Simulation summary

## HfNb3C2N2 (Cm), (010) surface, 6.1 Å film
HSE06 results
remark: doubtful: it includes the strain energy of another functional's geometry
surface formation energy: 2.98 J m-2

## Pd3Ir (100) surface (I4/mmm), 3.9 Å thick layer
vdW-DF-cx results
remark: doubtful: it includes the strain energy of another functional's geometry
surface formation energy: 2.36 J m-2

## LaPdCd (P-62m), (10-10) surface, 6.6 Å film
PET-OMat-S (machine-learned potential) results
surface formation energy: 0.93 J m-2

## VCs2F4 (100) surface (I4/mmm), 10.6 Å thick layer
r2SCAN results
remark: not the ground state
surface formation energy: 0.43 J m-2